| Compound | Case | Theory | Remark | Mean Cl-La ICOHP for added Cl bonded to 2 La [eV] | ICOBI bond index of the Cl–La bonds, averaged over added Cl with La coordination number 2 |
|---|---|---|---|---|---|
| hexagonal La2O3(0001), originally bare, with an adsorbed HCl density of 11.6 nm⁻² | 1.20 nm² supercell | r²SCAN+rVV10 | a rebuilt layer, which a real surface needn't reach; from a provisional projection | -2.52 | 0.40 |